Computed values

rev-vdW-DF2//r²SCAN+rVV10 gives the reaction H* + H* → H2(g) (recombinative desorption) at two bonded surface atoms (In-H and N-H) on otherwise clean InN(11-20) surface (1.40 nm² cell) (remark: not checked against measurements) a ΔE_rxn (separated products) of 1.22 eV, an E_rxn, adsorbed final state, no desorption of 1.15 eV and a desorption energy of the volatile product of 0.08 eV.